- CF$_{2}$CCHC(CF$_{2}$)OH* dissociating to CF$_{2}$CCHC(CF$_{2}$)O* + H* on Al/Cu-terminated θ-CuAl$_{2}$(101): optB88-vdW//rev-vdW-DF2 (remark: not checked against measurements) surface reaction energy ΔE, each adsorbate in its own cell -0.97 eV
- Al(C$_{2}$H$_{5}$)Br$_{2}$* splitting into AlBr$_{2}$* and C$_{2}$H$_{5}$* on the (110) facet of D0₂₃-ZrAl$_{3}$, Al-terminated: RPBE//rev-vdW-DF2 (remark: this method puts whole depositions too far uphill) surface reaction energy ΔE, each adsorbate in its own cell 0.11 eV
- dissociation of adsorbed SiBr$_{3}$N(CH$_{3}$)$_{2}$ into adsorbed SiBr$_{2}$N(CH$_{3}$)$_{2}$ and Br on Mo/Si-terminated tetragonal MoSi$_{2}$(110): optB88-vdW//rev-vdW-DF2 (remark: not checked against measurements; an adsorbate has partly split) surface reaction energy ΔE, each adsorbate in its own cell -0.42 eV
- OH-terminated amorphous SiO$_{2}$ (4.1 OH/nm²), reaction O-H* + O-Sb(OEt)2* → (O)2Sb(OEt)* + EtOH (later ligand exchange; following O-H* + Sb(OEt)3 → O-Sb(OEt)2* + EtOH; the grafted Sb is bonded to one O of the surface), 1.45 nm² cell: rev-vdW-DF2//r²SCAN+rVV10 (remark: not checked against measurements; one patch of a glass that a learned potential made) ΔE$_{rxn}$ (separated products) 0.77 eV, energy change of reaction up to the adsorbed products 0.56 eV, desorption energy of the gaseous product 0.21 eV
- reaction HBr* → Br* + H* on Si/Ti-terminated C54-TiSi2(131) (axes a < b < c): RPBE//rev-vdW-DF2 (remark: not checked against measurements) surface reaction energy ΔE, each adsorbate in its own cell -1.57 eV
- dissociation of adsorbed CH$_{3}$OH into adsorbed CH$_{3}$O and H on CO-precovered Ir(111) (3.9 CO per nm²), 1.03 nm² cell: optB88-vdW//rev-vdW-DF2 (remark: not checked against measurements) surface reaction energy ΔE, each adsorbate in its own cell 0.30 eV
- CH$_{3}$OH* → CH$_{3}$O* + H* on Ru(0001) with 0.6 p-cymene molecules per nm² preadsorbed, 1.59 nm² cell, cymene: p-cymene: RPBE//rev-vdW-DF2 (remark: not checked against measurements) surface reaction energy ΔE, each adsorbate in its own cell -0.41 eV
- fluorinated (111) surface of cubic bixbyite Y$_{2}$O$_{3}$, 3.1 F atoms/nm², ligand transfer F* + AlCl(CH3)2 → CH3* + AlFCl(CH3), which hands CH3 to a top Y atom (originally bonded to 3 O and 3 F), 1.94 nm² cell: r²SCAN+rVV10 (remark: not checked against measurements; the ligand ends on another atom) ΔE (separated reactants → separated products) 0.92 eV